Calculated properties

At the PET-OMat-S (machine-learned potential) level, MgHgSe2 (No. 26) shows a lowest optical phonon at the zone centre (negative if imaginary) of 21.52 cm⁻¹.